Simulation summary

Crystal & Space group & Case & Method & Remark & Result \\
\hline
CaSc₂TiO₆ & R3 & F replacing O, on the 9b lattice site at 0.08, 0.71, 0.28 & r2SCAN with HSE06 band edges & further charges may be stable & number of unpaired electrons per defect of charge +1 0.00; number of unpaired electrons per defect of charge 0 1 \\
AgAlO2 & Pna21 & Mg on Al's site & r2SCAN with HSE06 band edges & further charges may be stable & number of unpaired electrons per defect of charge 0 1; number of unpaired electrons per defect of charge -1 0.00 \\
Sr4Bi2O9 & P21/c & N on O's site, site 4e at 0.23 0.54 0.47 & r2SCAN with HSE06 band edges & - & number of unpaired electrons per defect of charge +3 0.00; number of unpaired electrons per defect of charge +2 1; number of unpaired electrons per defect of charge -1 0.00 \\
La₃ONS₂ & C2/m & C replacing N & r2SCAN with HSE06 band edges & - & number of unpaired electrons per defect of charge +2 3; number of unpaired electrons per defect of charge +1 2; number of unpaired electrons per defect of charge 0 1; number of unpaired electrons per defect of charge -1 0.00 \\
Ca3Ga2P4 & C2/c & interstitial Ga & r2SCAN with HSE06 band edges & - & number of unpaired electrons per defect of charge +3 0.00; number of unpaired electrons per defect of charge +2 1; number of unpaired electrons per defect of charge +1 0.00; number of unpaired electrons per defect of charge 0 1 \\
chalcopyrite BeSiAs2 & I-42d & interstitial Be & r2SCAN with HSE06 band edges & - & number of unpaired electrons per defect of charge +2 0.00; number of unpaired electrons per defect of charge +1 1; number of unpaired electrons per defect of charge 0 0.00 \\
monoclinic gallium sesquioxide & - & B replacing Ga, lattice site 4i, frac. coords [0.09, 0, 0.29] & r2SCAN with HSE06 band edges & - & number of unpaired electrons per defect of charge +1 1; number of unpaired electrons per defect of charge 0 0.00 \\
SrO₃ & Aea2 & Sr monovacancy & r2SCAN with HSE06 band edges & further charges may be stable & number of unpaired electrons per defect of charge +1 3; number of unpaired electrons per defect of charge 0 2; number of unpaired electrons per defect of charge -1 1; number of unpaired electrons per defect of charge -2 0.00 \\
CaGeO3 perovskite & Pnma & Ge vacancy & r2SCAN with HSE06 band edges & - & number of unpaired electrons per defect of charge -3 1; number of unpaired electrons per defect of charge -4 0.00 \\
AgInTe₂ (silver indium ditelluride) & I4̄2d & In monovacancy & r2SCAN+rVV10 with HSE06 band edges & further charges may be stable & number of unpaired electrons per defect of charge 0 1; number of unpaired electrons per defect of charge -1 0.00; number of unpaired electrons per defect of charge -3 0.00 \\
rhombohedral barium metatitanate & R3m & Ni at an interstitial site & r2SCAN with HSE06 band edges & further charges may be stable & number of unpaired electrons per defect of charge +4 2; number of unpaired electrons per defect of charge +3 1; number of unpaired electrons per defect of charge +2 0.00; number of unpaired electrons per defect of charge +1 1 \\
Mg₂BrCl₃ & R3̄m & Sc replacing Mg, 9e site (0.5, 0, 0) & r2SCAN+rVV10 with HSE06 band edges & - & number of unpaired electrons per defect of charge +1 0.00; number of unpaired electrons per defect of charge 0 1 \\
Ba4La3F17 & P1 & O on F's site, site 1a at 0.06 0.29 0.96 & r2SCAN with HSE06 band edges & - & number of unpaired electrons per defect of charge +1 0.00; number of unpaired electrons per defect of charge 0 1; number of unpaired electrons per defect of charge -1 0.00 \\
SrB2S4 & P21/c & S vacancy, site 4e at 0.37 0.6 0.83 & r2SCAN with HSE06 band edges & further charges may be stable & number of unpaired electrons per defect of charge +2 0.00; number of unpaired electrons per defect of charge 0 0.00; number of unpaired electrons per defect of charge -1 1; number of unpaired electrons per defect of charge -2 0.00 \\
Mg2SiO4 & P-3m1 & Si on Mg's site, site 3f at 0.5 0 0.5 & r2SCAN with HSE06 band edges & - & number of unpaired electrons per defect of charge +2 0.00; number of unpaired electrons per defect of charge +1 1; number of unpaired electrons per defect of charge 0 0.00 \\
Mg₅SeS₄ & I4/mmm & Al replacing Mg, 4e site (0, 0, 0.2) & r2SCAN with HSE06 band edges & further charges may be stable & number of unpaired electrons per defect of charge +1 0.00; number of unpaired electrons per defect of charge 0 1 \\
ZnAlON & Pmc2₁ & antisite N on the O sublattice & r2SCAN with HSE06 band edges & - & number of unpaired electrons per defect of charge 0 1; number of unpaired electrons per defect of charge -1 0.00 \\
SrAgAsO₄ & Cmcm & N replacing O, 8f site at (0, 0.25, 0.56) & r2SCAN with HSE06 band edges & - & number of unpaired electrons per defect of charge +1 2; number of unpaired electrons per defect of charge 0 1; number of unpaired electrons per defect of charge -1 0.00 \\
BaAu₂O₄ & I4₁/a & La replacing Ba & r2SCAN with HSE06 band edges & further charges may be stable & number of unpaired electrons per defect of charge +1 0.00; number of unpaired electrons per defect of charge 0 1 \\
LuTaO₄ (lutetium orthotantalate) & I4₁/a & Cl replacing O & r2SCAN with HSE06 band edges & further charges may be stable & number of unpaired electrons per defect of charge +1 0.00; number of unpaired electrons per defect of charge 0 1 \\
Mg₃WN₄ & Pmn2₁ & antisite W on the N sublattice, Wyck. 2a, frac. coords. 0 0.83 0.14 & r2SCAN with HSE06 band edges & further charges may be stable & number of unpaired electrons per defect of charge +2 1; number of unpaired electrons per defect of charge +1 2; number of unpaired electrons per defect of charge -1 2; number of unpaired electrons per defect of charge -2 1; number of unpaired electrons per defect of charge -3 0.00 \\
Na₃Ag₃W₂O₆F₆ & R3̄ & O monovacancy & r2SCAN with HSE06 band edges & further charges may be stable & number of unpaired electrons per defect of charge +2 0.00; number of unpaired electrons per defect of charge 0 0.00; number of unpaired electrons per defect of charge -1 1; number of unpaired electrons per defect of charge -2 0.00 \\
BaIn₂O₄ & P2₁/m & Ni replacing In, 2e site (0.84, 0.25, 0.89) & r2SCAN with HSE06 band edges & - & number of unpaired electrons per defect of charge +1 0.00; number of unpaired electrons per defect of charge 0 1; number of unpaired electrons per defect of charge -1 2 \\
Ag₂MgSnS₄ & P4̄2m & antisite Ag on the Mg sublattice & r2SCAN with HSE06 band edges & - & number of unpaired electrons per defect of charge 0 1; number of unpaired electrons per defect of charge -1 0.00 \\
La₃CuSiSe₇ & P6₃ & Cu monovacancy & r2SCAN+rVV10 with HSE06 band edges & further charges may be stable & number of unpaired electrons per defect of charge 0 1; number of unpaired electrons per defect of charge -1 0.00 \\
Cu2ZnSnSe4 & I-42m & Zn on Sn's site & r2SCAN with HSE06 band edges & further charges may be stable & number of unpaired electrons per defect of charge -1 1; number of unpaired electrons per defect of charge -2 0.00 \\
B3 magnesium telluride & - & Li replacing Mg & r2SCAN+rVV10 with HSE06 band edges & further charges may be stable & number of unpaired electrons per defect of charge 0 1; number of unpaired electrons per defect of charge -1 0.00 \\
Li₄Ca₂MgSi₂N₆ & C2/m & Cr replacing Mg & r2SCAN with HSE06 band edges & further charges may be stable & number of unpaired electrons per defect of charge +3 1; number of unpaired electrons per defect of charge +2 2; number of unpaired electrons per defect of charge +1 3; number of unpaired electrons per defect of charge 0 4 \\
8H-carborundum & - & C monovacancy, 2b position, fractional coordinates 1/3, 2/3, 0.22 & r2SCAN with HSE06 band edges & - & number of unpaired electrons per defect of charge +2 0.00; number of unpaired electrons per defect of charge +1 1; number of unpaired electrons per defect of charge 0 0.00 \\
MgAl₂Se₄ & R3̄m & antisite Al on the Se sublattice, Wyck. 6c, x/a = 0, y/b = 0, z/c = 0.12 & r2SCAN+rVV10 with HSE06 band edges & further charges may be stable & number of unpaired electrons per defect of charge +3 0.00; number of unpaired electrons per defect of charge +2 1; number of unpaired electrons per defect of charge +1 0.00; number of unpaired electrons per defect of charge -1 0.00 \\
Ag₂CdSiTe₂Se₂ & C2 & N replacing Se & r2SCAN+rVV10 with HSE06 band edges & - & number of unpaired electrons per defect of charge 0 1; number of unpaired electrons per defect of charge -1 0.00 \\
MgBeSe₂ & I4̄2d & Mg monovacancy & r2SCAN with HSE06 band edges & further charges may be stable & number of unpaired electrons per defect of charge +2 0.00; number of unpaired electrons per defect of charge 0 0.00; number of unpaired electrons per defect of charge -1 1; number of unpaired electrons per defect of charge -2 0.00 \\